DFT results

MnFe2In3 [Cmmm] by PBEsol+DMFT -> maximum dynamically screened moment of a d shell in the paramagnetic state 3.398 μ_B, instantaneous d-shell moment (maximum over sites) 3.567 μ_B
PdSe2 [P2_1/c] by r2SCAN+rVV10 -> computed E_gap 0.4 eV; vs experiment: PdSe2 (orthorhombic, Pbca): band gap = 0.4 eV (polycrystal, thermal gap, p-type)
La2InGe [P4/mmm] by DFT (PBEsol) -> bulk elastic modulus 61 GPa
HgGaAsS [R3m] by HSE06 hybrid DFT -> computed E_gap 0.8 eV
InVO4 [I4_1/a] by DFT (PBEsol) -> unit-cell parameter a 4.896 Å, unit-cell parameter c 10.91 Å, ρ 5.833 g cm⁻³, mean nearest-neighbour distance 1.812 Å; vs experiment: InVO4 (phase not stated): density = 4.61 g/cm³ (crystalline phase)
Y2Sc2Sn2N [I4/mmm] by r2SCAN meta-GGA -> electron-phonon resistivity at 300 K 96 μΩ cm
AuAgSn4 [P2/m] by DFT (PBEsol) -> unit-cell parameter a 4.808 Å, lattice parameter b 4.607 Å, unit-cell parameter c 6.737 Å, ρ 8.696 g cm⁻³, mean nearest-neighbour distance 2.873 Å, interaxial angle β in the conventional cell 93.94 deg
Cr2PtAu5 [I4/mmm] by DFT (PBEsol) -> bulk elastic modulus 174 GPa
Be4SO3 [Amm2], (001)-plane biaxial strain: -1% by r2SCAN meta-GGA -> computed minimum direct energy gap 3.449 eV
NaSbSSe [R3m] by DFT (PBEsol) -> orientationally averaged effective hole mass (harmonic average) 0.702 m_0, Hill-averaged shear modulus GH 19.81 GPa, VRH-averaged elastic modulus E 51.36 GPa, stiffness matrix element C11 81.35 GPa, stiffness matrix element C12 28.43 GPa
CdZnSn2As4 [I-4], under 4.5 GPa by MACE-MPA-0 (machine-learned potential) -> softest optical mode frequency at q = 0 (negative if unstable) 37.01 1/cm
Al2ZrO5 [Cmcm] by r2SCAN meta-GGA -> ρ 4.193 g cm⁻³, mean nearest-neighbour distance 1.883 Å, unit-cell parameter a 3.633 Å, lattice parameter b 9.535 Å, unit-cell parameter c 10.30 Å, ⟨d⟩ from the Zr site to its 6 NNs 2.098 Å
CsAgPo [P4/nmm], (001)-plane biaxial strain: +3% by r2SCAN+SOC -> average volume per atom 40 Å³/atom
LaHBrI [R3m], at 2 GPa by vdW-DF-cx -> average volume per atom 25 Å³/atom
GeSi2 [I-4m2], (001)-plane biaxial strain: -3% by Tersoff (force field) -> elastic strain energy 18.06 meV per atom, mean in-plane normal stress in the tension-positive convention -4.701 GPa
ordered Hf0.75Zr0.25O2 [P-43m] by DD-r2SCANH -> computed minimum direct energy gap 6.588 eV